Calculated properties

## Mg-Pt-In compound MgPtIn, film, in (100) orientation,, approximately 14 Å thick, with Ga on the outermost In sites
BEEF-vdW results
average DOS within approximately ±0.2 eV of the Fermi level: 0.252 states/eV per atom

## NbMo4 (space group I4/m), (110) surface, 15.0 Å film
r2SCAN results
average DOS within approximately ±0.2 eV of the Fermi level: 0.595 states/eV per atom

## Cs2TcBr4I2 (space group I4/mmm)
r2SCAN results
average DOS within approximately ±0.2 eV of the Fermi level: 1.477 states/eV per atom

## Co-Ni-Cu-Al compound CoNi2Cu2Al5 (space group P4mm), (110) slab, 8.2 Å thick film
PBEsol results
average DOS within approximately ±0.2 eV of the Fermi level: 0.451 states/eV per atom
max. atomic spin moment ms: 0.000 μ_B

## Zr-Au-In compound ZrAuIn (space group P63mc), (11-20) slab, 11.4 Å thick film
r2SCAN+SOC results
average DOS within approximately ±0.2 eV of the Fermi level: 0.751 states/eV per atom

## Zr-Au-Ag compound Zr2AuAg (space group P4/mmm), (110) slab, 4.3 Å thick film
r2SCAN+SOC results
average DOS within approximately ±0.2 eV of the Fermi level: 1.266 states/eV per atom

## Ba-Pt-In-Sn compound BaPt2InSn (space group P21/m), (010) slab, 7.0 Å thick film
r2SCAN results
average DOS within approximately ±0.2 eV of the Fermi level: 0.512 states/eV per atom

## Y3Sb2Te, film, in (10-10) orientation,, parent-cubic {211} orientation, with a thickness of about 11 Å
PBEsol results
average DOS within approximately ±0.2 eV of the Fermi level: 0.713 states/eV per atom

## Pd2In3 (space group P-3m1), (11-20) surface, 4.5 Å film
r2SCAN results
remark: doubtful
average DOS within approximately ±0.2 eV of the Fermi level: 0.434 states/eV per atom

## Fe2Pd8Al (space group C2/m), (100) surface, 6.6 Å film
PBEsol+SOC results
average DOS within approximately ±0.2 eV of the Fermi level: 0.738 states/eV per atom
max. atomic spin moment ms: 3.310 μ_B
max. abs. orbital moment on a single atom: 0.089 μ_B

## Sc-Ni-Al compound ScNiAl2, film, in (001) orientation,, thickness: approx. 13 Å
LDA results
remark: doubtful: the average over energy may be far from the value at the Fermi level itself, and can even change the other way
average DOS within approximately ±0.2 eV of the Fermi level: 0.585 states/eV per atom

## Mn-Ru compound MnRu3 (space group Pmmn), (001) slab, 9.2 Å thick film
r2SCAN results
average DOS within approximately ±0.2 eV of the Fermi level: 1.031 states/eV per atom

## Sc-V compound ScV2 (space group I4/mmm), (110) slab, 6.7 Å thick film
PBEsol results
average DOS within approximately ±0.2 eV of the Fermi level: 1.610 states/eV per atom

## In5P4As (space group R-3m)
HISS results
remark: doubtful
average DOS within approximately ±0.2 eV of the Fermi level: 0.318 states/eV per atom

## Ir2Ni (space group Immm), (001) surface, 11.7 Å film
rev-vdW-DF2 results
average DOS within approximately ±0.2 eV of the Fermi level: 1.538 states/eV per atom

## Nb8Ir (space group Fmmm)
vdW-DF3-opt1 results
average DOS within approximately ±0.2 eV of the Fermi level: 0.840 states/eV per atom

## Ti-Ta-W compound Ti3TaW4 (space group Cmm2), (100) slab, 4.7 Å thick film
optB88-vdW results
average DOS within approximately ±0.2 eV of the Fermi level: 1.222 states/eV per atom

## Ti4Ru5Ga (space group P4/mmm), (110) surface, 4.3 Å film
HSE12s results
average DOS within approximately ±0.2 eV of the Fermi level: 0.809 states/eV per atom

## Au-Cu compound Au8Cu (space group I4/mmm), (001) slab, 7.9 Å thick film
r2SCAN+D3(BJ) results
average DOS within approximately ±0.2 eV of the Fermi level: 0.307 states/eV per atom

## (110)-oriented MoPAs surface (space group C2/m), 11.8 Å thick film
HSE06 results
average DOS within approximately ±0.2 eV of the Fermi level: 0.318 states/eV per atom

## MoPd4 (space group R-3m)
HSE06 results
average DOS within approximately ±0.2 eV of the Fermi level: 0.825 states/eV per atom

## La-Ru-Zn compound La6Ru2Zn (space group C2/m), (010) slab, 10.5 Å thick film
r2SCAN results
average DOS within approximately ±0.2 eV of the Fermi level: 0.946 states/eV per atom

## Fe-Co compound Fe6Co (space group R-3m)
PBEsol+SOC results
average DOS within approximately ±0.2 eV of the Fermi level: 0.850 states/eV per atom
max. atomic spin moment ms: 2.438 μ_B
max. abs. orbital moment on a single atom: 0.073 μ_B

## Y-Sc-Ga compound YScGa (space group P4/nmm), (100) slab, 10.6 Å thick film
r2SCAN results
average DOS within approximately ±0.2 eV of the Fermi level: 1.443 states/eV per atom